compound  case  theory  remark  result
amorphous SiO2 with 4.1 OH per nm²  etch step (*O)2Si(OH)2 + HF(g) + HF(g) → (*O)2SiF(OH) + HF(g) + H2O(g) (HF replacing OH, with a second HF as the proton's relay), at a site where one Si atom starts bonded to O at 1.60, O at 1.63, O at 1.64, O at 1.64 Å, 1.45 nm² cell  transition-state theory on RPBE//r2SCAN+rVV10  r2SCAN+rVV10 missed its lab check on barriers; a higher saddle may lie on the way; one patch of a glass that a learned potential made; one site of one small amorphous model; the surface is metastable, as it has a lower form  log10 k_ads→TS (s⁻¹) at 25 °C, adsorbed state as reactant -6.2; log10 k_ads→TS (s⁻¹) at 250 °C, adsorbed state as reactant 1.6; log10 k_ads→TS (s⁻¹) at 600 °C, adsorbed state as reactant 5.7
(0001) face of β-Si3N4 bearing 6.0 NH2 and 6.0 NH per 100 Å²  reaction N-H* + Sn(iPr)(NMe2)3 → N-Sn(iPr)(NMe2)2* + HNMe2 (first ligand exchange), cell area 1.50 nm²  transition-state theory on HSE06-D3(BJ)//r2SCAN+rVV10 with a ωB97M-V cluster correction  r2SCAN+rVV10 missed its lab check on barriers  log10 surface reaction rate constant (s⁻¹, from the adsorbed state, 100 °C) -2.6; log10 surface reaction rate constant (s⁻¹, from the adsorbed state, 200 °C) 0.6; log10 surface reaction rate constant (s⁻¹, from the adsorbed state, 300 °C) 2.7; log10 surface reaction rate constant (s⁻¹, from the adsorbed state, 400 °C) 4.1